We ran DFT-r2SCAN on Li₂ScCuSb₂ in P3m1, #156 and found that its density is 5.40 g/cm³, its energy above competing phases is 18 meV/atom, its cohesive energy is 3.38 eV/atom and its states at Fermi level is 0.08 per eV per atom.

We ran r2SCAN+rVV10 on β-Ag₂HgI₄ and found that its density is 6.03 g/cm³, its energy above competing phases is 5 meV/atom and its cohesive energy is 2.13 eV/atom. When it is measured, the density is 6.02 g/cm³.